First-principles data

Hf8 O15 (Imm2) was studied in r2SCAN with independent particles and G0W0's gap, where its Abbe number equals 11.2, its spread in the absorption edge across light polarizations equals 0.49 eV, its ε_∞ (IPA) equals 4.97, its photovoltaic efficiency limit for an absorber thickness of 500 nm equals 6.9 % and its linear absorption coefficient at a wavelength of 230 nm equals 51.98 per μm.